Calculations on Mn3Pd5Sn2 (R-3m) with r2SCAN yield a ΔE_f of -0.52 eV/atom.

With r²SCAN+rVV10, we obtain for Ba3Sr4O7 (Immm) a ΔE_f of -2.92 eV/atom.

Calculations on ordered Ba0.25Ca0.75TiO3 (I4mm) with r²SCAN+rVV10 yield a ΔE_f of -3.46 eV/atom.

Calculations on ordered Sr0.5Ca0.5NiZn (Pmc2_1) with r2SCAN yield a ΔE_f of -0.14 eV/atom.

With r2SCAN, we obtain for Al15Sn8MoO32 (P1) a ΔE_f of -2.57 eV/atom.

With r2SCAN, we obtain for CaPd2Cu3 (Cmmm) a ΔE_f of -0.35 eV/atom.

Calculations on KTi4N5 (R-3m) with r2SCAN yield a ΔE_f of -1.62 eV/atom.

With r2SCAN, we obtain for FeAl6Ge2 (P-62m) a ΔE_f of -0.02 eV/atom.

With r2SCAN, we obtain for NaAsO2NH (R-3) a ΔE_f of -1.01 eV/atom.

Calculations on SrNi4Zn8 (I4/mmm) with r2SCAN yield a ΔE_f of -0.22 eV/atom.

Calculations on Mg3TiO2(BO3)2 (Pmc21) with r2SCAN yield a ΔE_f of -2.98 eV/atom.

With r2SCAN, we obtain for Sc10C3Sb4 (I4/mmm) a ΔE_f of -0.94 eV/atom.

Calculations on Ca3MgTe4 (Cmmm) with HSE06 yield a ΔE_f of -1.61 eV/atom.

With r²SCAN+rVV10, we obtain for K2MgSnTe4 (I-42m) a ΔE_f of -0.91 eV/atom.

Calculations on Mg3SeS2 (P-3m1) with r²SCAN+rVV10 yield a ΔE_f of -1.62 eV/atom.

Calculations on Ta12V36BeC12 (Pm) (without spin polarization) with r2SCAN yield a ΔE_f of -0.34 eV/atom.